Computed values

SnGe2Te3 (I4/mmm) by SevenNet-0 (machine-learned potential) → ΔE_f -0.2 eV/atom
Ti2Ta2NbVC6 (Amm2), -4.5% uniaxial strain along [001] by optB88-vdW → density of states N(E) averaged over approximately E_F ± 0.4 eV 0.395 states/eV per atom
CuCrTiTe4 (Ima2) by DFT (PBE) (remark: doubtful: it includes the strain energy of another functional's geometry) → ΔE_f -0.4 eV/atom
Ga6WZr (C2/m), +2% isotropic strain within the (010) plane by MACE-MPA-0 (machine-learned potential) → cell volume per atom 16 Å³ per atom
CuNi3Sn2Bi (Cm) by DFT (PBEsol) → ΔE_f -0.1 eV/atom
Mg3Zn3P4 (P-43m) by DFT (PBE) → cell parameter a 5.841 angstrom, ρ 3.274 g cm⁻³, ⟨d_NN⟩ 2.518 angstrom
BaSrZr2O6 (Fm-3m), at 7.5 GPa by DFT (PBE) → cell parameter a 8.274 angstrom, ρ 5.903 g cm⁻³, ⟨d_NN⟩ 2.240 angstrom, average Zr-site bond length (6 nearest neighbors) 2.068 angstrom
Ag2BaO2 (P-3m1) by DFT (PBEsol) (remark: doubtful) → density of states N(E) averaged over approximately E_F ± 0.2 eV 0.059 states/eV per atom
HfMoN2 (P-6m2), +2% biaxial strain in the (0001) plane, other dimensions held by DFT (PBEsol) (remark: without LO-TO splitting) → highest optical phonon frequency at Γ 515 cm-1
CrHfSb2 (P-3m1), +2% isotropic strain within the (0001) plane by DFT (PBEsol) → theoretical bandgap 0.0 eV
Ni7AuIn4 (P2/m), +4.5% shear strain between [100] and [010] by r2SCAN+rVV10 → density of states N(E) averaged over approximately E_F ± 0.4 eV 0.665 states/eV per atom
GeSb2SeTe3, 2D sheet by hybrid DFT (HSE06) (remark: doubtful) → EA 5.2 eV